First-principles data

Formula, Symmetry, Theory, Mixing energy relative to Ca2PdAuP2 and Ca2PtAuP2 in the P-6m2 structure [meV/atom]
Ca4PdPtAu2P4, Imm2, r2SCAN-L, -1.545